Computed values

monoclinic (P21/c) ZrO2 with Sr on 3.12% of the cation sites and compensating vacancies on 1.56% of the O sites, clamped to the polar phase's (001) plane at 0% biaxial strain, in its own lowest orientation, one quasi-random Zr31SrO63 cell; DFT (PBEsol) (remark: not checked against measurements); shortest pseudocubic lattice parameter 5.056 Å; intermediate pseudo-cubic cell parameter 5.267 Å; longest cell edge in the pseudocubic setting 5.298 Å
Sr-substituted m-phase HfO$_{2}$ (P21/c) with a Sr cation fraction of 3.12% and a compensating O-vacancy fraction of 1.56%, epitaxially strained to the (111) plane of the polar phase at -1% biaxial strain, in its own lowest-energy orientation, single Hf$_{31}$SrO$_{63}$ SQS; r²SCAN+rVV10 (remark: not checked against measurements; the monoclinic phase is strongly distorted); shortest pseudocubic lattice parameter 5.047 Å; intermediate pseudo-cubic cell parameter 5.151 Å; longest cell edge in the pseudocubic setting 5.371 Å
Ca-substituted m-phase HfO$_{2}$ (P21/c) with a Ca cation fraction of 3.12% and a compensating O-vacancy fraction of 1.56%, epitaxially strained to the (001) plane of the polar phase at +3% biaxial strain, in its own lowest-energy orientation, single Hf$_{31}$CaO$_{63}$ SQS; DFT (PBEsol) (remark: not checked against measurements); shortest pseudocubic lattice parameter 5.087 Å; intermediate pseudo-cubic cell parameter 5.172 Å; longest cell edge in the pseudocubic setting 5.389 Å
monoclinic (P21/c) ZrO2 with Al on 6.25% of the cation sites, Ce on 3.12% of the cation sites and compensating vacancies on 1.56% of the O sites, stress-free, one quasi-random Zr29Al2CeO63 cell; HSE06 hybrid DFT (remark: not checked against measurements); shortest pseudocubic lattice parameter 5.147 Å; intermediate pseudo-cubic cell parameter 5.176 Å; longest cell edge in the pseudocubic setting 5.307 Å
Sn-doped tetragonal ZrO$_{2}$ (P42/nmc) with 6.25% of the cation sites substituted, stress-free, Zr$_{30}$Sn$_{2}$O$_{64}$ SQS supercell, one configuration; r2SCAN meta-GGA (remark: not checked against measurements); shortest pseudocubic lattice parameter 5.094 Å; intermediate pseudo-cubic cell parameter 5.094 Å; longest cell edge in the pseudocubic setting 5.244 Å
non-polar Pbcn phase of HfO$_{2}$ with 25% of the cations replaced by Ge, stress-free, Hf$_{24}$Ge$_{8}$O$_{64}$ SQS supercell, one configuration; r2SCAN meta-GGA (remark: not checked against measurements); shortest pseudocubic lattice parameter 4.804 Å; intermediate pseudo-cubic cell parameter 5.085 Å; longest cell edge in the pseudocubic setting 5.597 Å
Ba-substituted m-phase Hf$_{0.5}$Zr$_{0.5}$O$_{2}$ (P21/c) with a Ba cation fraction of 6.25% and a compensating O-vacancy fraction of 3.12%, epitaxially strained to the (111) plane of the polar phase at +2% biaxial strain, in its own lowest-energy orientation, single Hf$_{15}$Zr$_{15}$Ba$_{2}$O$_{62}$ SQS; r2SCAN meta-GGA (remark: not checked against measurements); shortest pseudocubic lattice parameter 4.993 Å; intermediate pseudo-cubic cell parameter 5.190 Å; longest cell edge in the pseudocubic setting 5.356 Å
P42/nmc tetragonal ZrO$_{2}$:(Sc,Cl), Sc on 3.12% of cation sites, Cl on 1.56% of anion sites, stress-free, Zr$_{31}$ScO$_{63}$Cl SQS supercell, one configuration; r2SCAN meta-GGA (remark: not checked against measurements; the tetragonal cell is distorted, and is tetragonal only on average; the atoms moved further after the cell was relaxed, which leaves some stress); shortest pseudocubic lattice parameter 5.116 Å; intermediate pseudo-cubic cell parameter 5.116 Å; longest cell edge in the pseudocubic setting 5.276 Å
non-polar Pbcn phase of HfO$_{2}$ with 6.25% of the cations replaced by Si, epitaxially strained to the (001) plane of the polar phase at -2% biaxial strain, in its own lowest-energy orientation, single Hf$_{30}$Si$_{2}$O$_{64}$ SQS; DFT (PBEsol) (remark: not checked against measurements); shortest pseudocubic lattice parameter 4.888 Å; intermediate pseudo-cubic cell parameter 5.159 Å; longest cell edge in the pseudocubic setting 5.614 Å
charge-compensated Mg-doped tetragonal Hf$_{0.5}$Zr$_{0.5}$O$_{2}$ (P42/nmc) with Mg on 6.25% of cation sites and vacancies on 3.12% of O sites, epitaxially strained to the (111) plane of the polar phase at +2% biaxial strain, in its own lowest-energy orientation, single Hf$_{15}$Zr$_{15}$Mg$_{2}$O$_{62}$ SQS; r2SCAN meta-GGA (remark: not checked against measurements; the tetragonal cell is distorted, and is tetragonal only on average); shortest pseudocubic lattice parameter 5.103 Å; intermediate pseudo-cubic cell parameter 5.110 Å; longest cell edge in the pseudocubic setting 5.205 Å
Ti-doped polar orthorhombic HfO$_{2}$ (Pca2₁) with Ti on 6.25% of cation sites, epitaxially strained to the (001) plane of the polar phase at -2% biaxial strain, in its own lowest-energy orientation, single Hf$_{30}$Ti$_{2}$O$_{64}$ SQS; r²SCAN+rVV10 (remark: not checked against measurements); shortest pseudocubic lattice parameter 4.899 Å; intermediate pseudo-cubic cell parameter 5.118 Å; longest cell edge in the pseudocubic setting 5.238 Å
In/Ta co-doped tetragonal ZrO$_{2}$ (P42/nmc) with 3.12% In and 3.12% Ta on the cation sites, stress-free, Zr$_{30}$InTaO$_{64}$ SQS supercell, one configuration; DFT (PBEsol) (remark: not checked against measurements); shortest pseudocubic lattice parameter 5.069 Å; intermediate pseudo-cubic cell parameter 5.069 Å; longest cell edge in the pseudocubic setting 5.190 Å